First-principles data

* 4H-SiC (space group P63mc), Ti on Si's site next to a vacancy of C, on the hexagonal site of C and the quasi-cubic site of Si, net spin 1 μB at charge +1 and 0 μB at charge 0: HSE06 (remark: the spin is unsure; from an extrapolated curve; such barriers missed their lab check, and real ones can be far lower) electron capture barrier Eb (classical, CCD, initial charge state q = +1) 1.17 eV
* the aqueous cleavage of the Si-N bond of Si(OH)3-NHCH3 (a cluster model of SiCN) by water (helped by H3PO4), 3 further explicit waters, etchant at 1 mol/L, associative path: ωB97M-V/C-PCM//B3LYP-D4 (remark: this method missed its lab check) complexation free energy at 25 °C (reactant complex minus separated reactants) -13.4 kJ mol⁻¹, Gibbs energy of activation Δ‡G for TS1 measured from the isolated reactants (formation of the Si-O bond, 25 °C) -1.9 kJ mol⁻¹, free energy of intermediate 1 (adduct) at 25 °C with respect to the separated reactants -11.4 kJ mol⁻¹, ΔG of the second intermediate vs. separated reactants (adduct, 25 °C) -15.5 kJ mol⁻¹, G_rel of the 3rd TS (Si-N bond-breaking step, T = 25 °C, zero at isolated reactants) -1.0 kJ mol⁻¹, Gibbs free energy change from the separated reactants to the product complex at 25 °C -83.2 kJ mol⁻¹
* TiO2 in the rutile structure with Zr occupying 1 of the Ti sites in 8 formula units, (110) film at +2% biaxial strain, space group Cm, the ideal rutile cell's axes a ≤ b: PBEsol on r2SCAN+rVV10 geometries (remark: not checked against measurements; for one orientation of the dopants; its symmetry isn't settled) mean Born dynamical charge of titanium in the a direction 5.68 e, average Born effective charge of Ti along the b axis 5.68 e, mean Born effective charge Z*cc of Ti 7.12 e, mean Born dynamical charge of zirconium in the a direction 5.96 e, average Born effective charge of Zr along the b axis 5.96 e, mean Born effective charge Z*cc of Zr 7.17 e
* surface reaction CH3C(C)C(CH)(CH3)O_ads → CH3C(C)C(C)(CH3)O_ads + H_ads on single-crystal Ru(0001): rev-vdW-DF2 (remark: this method missed its lab check) ETS − EIS, with the adsorbed reactant as initial state 0.27 eV
* tetragonal WSi2: PBEsol (remark: not checked against measurements) electron-phonon coupling constant λ 0.0923, a-axis transport EPC constant 0.0888, transport EPC constant λtr (c axis) 0.0783, logarithmic mean phonon energy, ω_log 24.9 meV
* the gas-phase dissociation MoCpBr → MoBr + Cp: CCSD(T)//ωB97X-D3(BJ) (remark: not checked against measurements) D_0 3.99 eV
* AlMe2Cl adsorbed on TiN(111), with a full layer of O in the places of the next N, and H on one O in three, not dissociated, surface concentration 1.08E14 cm-2: vdW-DF2 (remark: not checked against measurements; an idealized termination) adsorption energy referenced to ½ [Me2AlCl]2 -0.96 eV
* HfSi (space group Pnma, No. 62), vacancy on the Hf sublattice: r2SCAN relaxation volume in a 96-site supercell -2.4 Å³
* α-Al2O3, Er dopant on an Al site, optimal growth conditions for doping, Er at -8.33 eV and Al at -6.62 eV on a chemical-potential scale where the pure elements are 0: r2SCAN with HSE06 band edges (remark: the guest's 4f shell is frozen; not checked against measurements) formation energy E_f of the defect with charge 0 for a Fermi level at the top of the valence band 2.83 eV, formation energy E_f of the defect with charge -1 for a Fermi level at the top of the valence band 11.36 eV, formation energy E_f of the defect with charge -2 for a Fermi level at the top of the valence band 19.54 eV, ΔHf (EF = E_VBM + Eg/2) 2.83 eV
* rock salt GaN with Ca on 4.17% of the cation sites and Hf on 4.17% of the cation sites, stress-free, one quasi-random Ga44Ca2Hf2N48 cell: PBEsol (remark: not checked against measurements) a 4.268 Å
* dimer-reconstructed Si(100)-(2×1) surface with each dimer atom capped by one Cl, etch step (*Si)2(*SiCl)Si• + C2F6(g) → (*Si)2(*SiCl)SiF + CF3(CF2)(g) (the dangling bond taking F from C2F6), 1.18 nm² surface cell: transition-state theory on RPBE//r2SCAN+rVV10 (remark: r2SCAN+rVV10 missed its lab check on barriers; semilocal DFT tends to lower or remove radicals' barriers) common logarithm of the reaction frequency per free site in s⁻¹ at 25 °C, gas supplied at 1 Torr -17.3, common logarithm of the reaction frequency per free site in s⁻¹ at 250 °C, gas supplied at 1 Torr -8.8, common logarithm of the reaction frequency per free site in s⁻¹ at 600 °C, gas supplied at 1 Torr -4.1
* gaseous AsHI⁻, singlet, anion of: hydridoiodoarsenic: ωB97X-D3(BJ) ZPE 0.190 eV
* CaRhSn2 (space group Cmcm, No. 63), DFT-r2SCAN optimised structure, a0 < c0 < b0: HSE06 + Boltzmann transport with a constant mean free path (remark: the same calculation in r2SCAN missed its lab check) nH(295 K) from the magnitude of the mean Hall coefficient 2.10 ×10²² cm⁻³, Hall-effect mobility at 295 K per nm of carrier mean free path 1.54 cm²/Vs
* SiFI3* dissociation to SiFI2* + I* on Si-terminated RhSi(011), a MnP-type structure indexed with b < a < c: r2SCAN+rVV10//rev-vdW-DF2 (remark: the same calculation in rev-vdW-DF2 missed its lab check; no saddle, as the path falls straight to the products) E_max(proposed path) − E(adsorbed reactant) 0.03 eV, maximum energy along the proposed reaction path, relative to the gas-phase reactant -0.89 eV
* Mo(110), with half a layer of O in threefold hollows (2×1), C atom (in C8H24N4Ta; bonded to 3 H and N; one of 8 alike) of reacted Ta(NMe2)5 (split into C8H24N4Ta (on Mo and O) and C2H6N (on Mo)), coverage 0.89 per nm²: r2SCAN on r2SCAN+rVV10 geometries (remark: other products may be lower) initial-state Bader charge of C (no core hole) 0.23 e, atoms-in-molecules (AIM) charge on C with the core vacancy present and its charge counted -0.84 e, increase in the adsorbate's Bader electron population with the core hole (an overestimate of the charge transfer) 0.48, initial-state C 1s CLS range over like atoms (max − min) 0.50 eV
* bimolecular gas-phase abstraction step H + VCl4 → VCl3 + HCl: transition-state theory with Eckart tunneling on PBE0-D3(BJ)//ωB97X-D3(BJ) (remark: not checked against measurements) common logarithm of the high-pressure limiting rate coefficient in cm³ molecule⁻¹ s⁻¹ at 100 °C -10.7, common logarithm of the high-pressure limiting rate coefficient in cm³ molecule⁻¹ s⁻¹ at 200 °C -10.5, common logarithm of the high-pressure limiting rate coefficient in cm³ molecule⁻¹ s⁻¹ at 300 °C -10.4, common logarithm of the high-pressure limiting rate coefficient in cm³ molecule⁻¹ s⁻¹ at 400 °C -10.3
* NaBa2O (space group Cmme, No. 67), DFT-r2SCAN optimised structure, a0 < c0 < b0: PBEsol (remark: without dispersion, so weakly bound layers or chains may lie too far apart) areal ballistic conductance for transport normal to the (001) plane 0.142 ×10¹⁵ S/m², areal ballistic conductance for transport normal to the (100) plane 0.172 ×10¹⁵ S/m², areal ballistic conductance for transport normal to the (010) plane 0.195 ×10¹⁵ S/m², areal ballistic conductance for transport normal to the (110) plane 0.186 ×10¹⁵ S/m², areal ballistic conductance for transport normal to the (101) plane 0.176 ×10¹⁵ S/m², areal ballistic conductance for transport normal to the (011) plane 0.174 ×10¹⁵ S/m²
* gas-phase reaction PtMe2(cod) + NH3 → PtMe(NH2)(cod) + CH4, cod: 1,5-cyclooctadiene: transition-state theory on PBE0-D3(BJ) (remark: not checked against measurements; the barrier from the reactants' complex may be much higher) common logarithm of the pseudo-unimolecular rate constant in s⁻¹ at 200 °C with the co-reactant at 100 Pa -14.3, common logarithm of the pseudo-unimolecular rate constant in s⁻¹ at 300 °C with the co-reactant at 100 Pa -11.3, common logarithm of the pseudo-unimolecular rate constant in s⁻¹ at 400 °C with the co-reactant at 100 Pa -9.3
* the reaction NH* → H* + N* on W(110): harmonic transition-state theory on r2SCAN+rVV10//rev-vdW-DF2 (remark: the same calculation in rev-vdW-DF2 missed its lab check on barriers) log10(k1/s⁻¹), forward step, T = 200 °C 1.3, log10(k1/s⁻¹), forward step, T = 300 °C 3.4, log10(k1/s⁻¹), forward step, T = 400 °C 4.9, log10 of the backward rate constant in site⁻¹ s⁻¹ at 300 °C and unit coverages -0.6
* reaction AlH3(N(CH3)3)* → AlH3* + N(CH3)3* on Al/Ni-terminated NiAl(110) precovered with 2.4 acac per nm², 1.64 nm² cell, acac: acetylacetonate: harmonic transition-state theory on rev-vdW-DF2 (remark: this method missed its lab check on clean surfaces' barriers; may be too fast, as any rise to the separated fragments isn't counted) log10(k1/s⁻¹), forward step, T = 200 °C 9.0, log10(k1/s⁻¹), forward step, T = 300 °C 9.8, log10(k1/s⁻¹), forward step, T = 400 °C 10.4, log10(reaction probability per collision from the gas) at 300 °C, site blocking by the layer ignored 0.0
* Co_Si substitutional defect at the (110) twin boundary of MnP-type NiSi, solute coverage of 1.47 nm⁻²: PBEsol (remark: not checked against measurements) lowest segregation energy relative to the same kind of site in bulk NiSi (negative if bound) -1.12 eV
* ZnInGaO4 (space group R3m, No. 160), W dopant on a Zn site: DD-RSH-CAM ZPL energy for hole capture by the +3 charge state 3.10 eV, lattice reorganization energy λ (h⁺ capture, initial q = +3) 1.33 eV, average phonon energy for hole capture in charge state +3 81 meV, lower-bound estimate of the Huang–Rhys parameter S for hole trapping in charge state +3 16.4, ΔEb (classical, nonradiative hole capture, q = +3) 0.58 eV, peak photon energy emitted if hole capture by the +3 charge state is radiative 1.76 eV
* electron-impact dissociative attachment of CHF2CHF2 gas forming CHF2CF2 and H⁻, parent molecule: 1,1,2,2-tetrafluoroethane: ωB97M-V//ωB97X-D3(BJ) (remark: not checked against measurements) thermodynamic threshold (T = 0 K) 3.62 eV
* gas-phase reaction between WOCl4 and BH3 yielding the addition product WH(BH2O)Cl4: PW6B95-D3(BJ)//ωB97X-D3(BJ) (remark: not checked against measurements; a species has a lower, rearranged form) ΔH of reaction at 298 K -35.7 kJ mol⁻¹